DFT results

MnRh5 in P4/mmm, neutral Rh vacancy (site 2 of 3), 48-atom cell, Mn-rich / r2SCAN meta-GGA / defect formation enthalpy ΔH_f: 1.72 eV
Cu12Al3Ge in Im-3m / r2SCAN meta-GGA / ΔH_f: -0.13 eV atom⁻¹
Pd3NiS8 in R-3m / HSE06+D3 / ρ: 4.648 g cm⁻³ / mean NN distance: 2.292 Å / unit-cell parameter a: 6.873 Å / unit-cell edge length c: 16.62 Å / average distance from Pd to its 6 nearest neighbors: 2.358 Å
NiCu2Al2 in Cm / r²SCAN+rVV10 / ΔH_f: -0.32 eV atom⁻¹